Simulation summary

Within r²SCAN+rVV10, CdTlCsTe2Se (#9) is found to have a total magnetic moment per atom of 0.00 μB per atom. Within GGA-PBEsol, InZr2C MAX phase is found to have a total magnetic moment per atom of 0.00 μB per atom. Within r²SCAN+rVV10, Ag3LiTe (#129) is found to have a total magnetic moment per atom of 0.00 μB per atom. Within r2SCAN meta-GGA, GaP (#8) is found to have a total magnetic moment per atom of 0.00 μB per atom. Within r²SCAN+U, FeOBr (#59) is found to have a total magnetic moment per atom of 0.00 μB per atom. NH4MgF3 (#115) was studied in rev-vdW-DF2, where its total magnetic moment per atom equals 0.00 μB per atom. TlK2SbTe3 (#198) was studied in GGA-PBEsol, where its total magnetic moment per atom equals 0.00 μB per atom. Within HSE06 hybrid DFT, SnLu4Ge2O12 (#8) is found to have a total magnetic moment per atom of 0.00 μB per atom. Within r2SCAN meta-GGA, Rh3LaO6 (#12) is found to have a total magnetic moment per atom of 0.00 μB per atom. Sn2Ta5Ge (#140) was studied in r²SCAN+rVV10, where its total magnetic moment per atom equals 0.00 μB per atom. Within r2SCAN meta-GGA, YGeTe3 (#148) is found to have a total magnetic moment per atom of 0.00 μB per atom. Within HSE06 hybrid DFT, Ta2Ru4ZnSn (I41/amd) is found to have a total magnetic moment per atom of 0.00 μB per atom.